DFT results

amorphous In-Ga-Zn-O (In:Ga:Zn = 1:1:4), Zn atom (bonded to 4 O; 3.92 Å from the defect) at an O vacancy (charge 0; the missing O was bonded to 1 In and 3 Zn; nearest metals Zn at 1.5 Å, Zn at 1.7 Å, Zn at 1.8 Å, In at 2.3 Å and Zn at 3.3 Å) by r²SCAN (remark: such values missed their lab check; a learned potential made the glass) -> electric quadrupole interaction constant C_Q(⁶⁷Zn) 17.9 MHz, quadrupolar asymmetry parameter η_Q 0.69
gas-phase reaction SiH3(NiPr2) + HF → SiH2F(NiPr2) + H2 by transition-state theory on r2SCAN-D4//PBE0-D3(BJ) (remark: not checked against measurements; the barrier from the reactants' complex may be much higher) -> log10 of the pseudo-first-order rate constant in s⁻¹ at 100 Pa of co-reactant and 200 °C -7.0, log10 of the pseudo-first-order rate constant in s⁻¹ at 100 Pa of co-reactant and 300 °C -5.4, log10 of the pseudo-first-order rate constant in s⁻¹ at 100 Pa of co-reactant and 400 °C -4.2
H2SO4-assisted hydrolysis of the Si–O bond in the SiO2 cluster model SiF3-OSi(OH)3 in aqueous solution, associative mechanism, 3 additional explicit waters, preformed etchant complex at 1 mol/L by ωB97M-V/C-PCM//B3LYP-D4 (remark: this method missed its lab check; no saddle was found, so a constrained structure stands in for it) -> Gibbs free energy of the first transition state (Si-O bond formation) relative to the separated reactants at 25 °C 31.8 kJ mol⁻¹
Ge dangling bond (backed by two Si and one Ge) with added F near the interface of SiO2 on relaxed Si0.25Ge0.75(001), depth in Si0.25Ge0.75 = 1.4 Å, relative to interface 1 by HSE (remark: one site in one model; the site was built around H, so may be tight; a lower structure may be missing; not checked against measurements) -> energy required to remove the F atom to a free neutral atom at fixed defect charge 0 4.56 eV, binding energy (BE) relative to gas-phase atomic F (E_F − E_VBM = 0 in Si0.25Ge0.75, positive means bound) 4.56 eV, energy cost of removing the bound F as a free atom with E_F at mid-gap of Si0.25Ge0.75 4.56 eV, energy released on binding a free F atom with the Fermi level at the bottom of the Si0.25Ge0.75 conduction band 4.24 eV